DFT results

Sr$_{2}$Zn$_{2}$O$_{2}$SeTe [P3m1, No. 156] | PBEsol | formation energy from the elements -1.73 eV per atom
Au$_{2}$AgSi [R$\bar{3}$m, No. 166] | MACE-MPA-0 (machine-learned potential) (remark: doubtful: it relaxed to a cell whose proportions differ from the given one's by over 8%) | formation energy from the elements 0.07 eV per atom
Mo4ZnGaC2 [P-6m2] | PBEsol | formation energy from the elements -0.13 eV per atom
ScHfZr$_{2}$N [P4/mmm, No. 123] | optB88-vdW (remark: doubtful: it includes the strain energy of another functional's geometry) | formation energy from the elements -0.79 eV per atom
Be3PbTeSSe2 [Cm] | MS2 (remark: doubtful: it includes the strain energy of another functional's geometry) | formation energy from the elements -0.50 eV per atom
Ti$_{3}$Ru$_{2}$In$_{3}$ [P$\bar{6}$2m, No. 189] | r²SCAN+D3(BJ)+SOC | formation energy from the elements -0.42 eV per atom
HfNb2Ti3N6 [P312] | LDA | formation energy from the elements -1.65 eV per atom
AuZn2Ge [P63/mmc] | r2SCAN | formation energy from the elements 0.16 eV per atom
Rh$_{2}$IrAl$_{3}$ [P4/mmm, No. 123] | PBEsol | formation energy from the elements -1.04 eV per atom
ordered Ta$_{0.75}$Nb$_{0.25}$NO [P1, No. 1] | MACE-MPA-0 (machine-learned potential) | formation energy from the elements -1.98 eV per atom
BeZn$_{4}$SSe$_{4}$ [R3m, No. 160] | HSE06 | formation energy from the elements -0.87 eV per atom
KAuI$_{2}$ [C2/m, No. 12] | PBEsol | formation energy from the elements -0.84 eV per atom
V3SnN [Pm-3m] | LDA | formation energy from the elements -0.71 eV per atom
ordered Cs$_{0.25}$Rb$_{0.5}$Na$_{0.25}$F [Imm2, No. 44] | PBEsol | formation energy from the elements -2.59 eV per atom
Y$_{4}$Te$_{3}$SeS$_{3}$ [C2, No. 5] | r2SCAN | formation energy from the elements -1.97 eV per atom
Al$_{3}$Ru$_{2}$ [P$\bar{3}$m1, No. 164] | AM05 | formation energy from the elements -0.35 eV per atom